First-principles data

Cu2Se3 [Fdd2] by r2SCAN+rVV10 -> density 5.95 g/cm³, energy above competing phases 107 meV/atom, cohesive energy 3.33 eV/atom, states at Fermi level 0.35 per eV per atom